According to r²SCAN with spin–orbit coupling, Ca1 F6 Hg1 Tl2 in P$\bar{1}$ has a valence spin splitting of 0.00 meV, a valence spin splitting coefficient α of 0.00 eV Å, a conduction spin splitting of 0.00 meV and a conduction spin splitting coefficient α of 0.00 eV Å.

According to r²SCAN with spin–orbit coupling, Tl3Br2Cl in Immm has a r2SCAN gap with the coupling of 2.18 eV.

According to DFT (r2SCAN), F6 Gd1 Y1 in P$\bar{6}$ has an electron density of states mass of 24 m_e, an effective density of conduction states at 300 K of 2.9e+21 per cm³, a distance to the next conduction band of its spin of 0.02 eV, a distance to the conduction bottom of the other spin of 2.14 eV, a hole mass of 12 m_e and a hole density of states mass of 9.1 m_e.

According to DFT (r2SCAN), C2 Ir1 La1 in Amm2 has a volume of 15 Å³/atom.